* CaNiAgSi₂ in I-4m2: LDA calculated VBM–CBM gap 0.00 eV
* K₂ThSb₂ in P-3m1: HISS+SOC calculated VBM–CBM gap 1.06 eV